Computed values

According to PBEsol, an individual Ru atom on an uncovered AlN(101̄0) substrate (remark: the same calculation in r2SCAN+rVV10 missed its lab check on barriers; assumes that the spin changes freely along the path; functionals disagree on its spin) has a hopping barrier in the direction with the second-lowest diffusion barrier of 1.630 eV.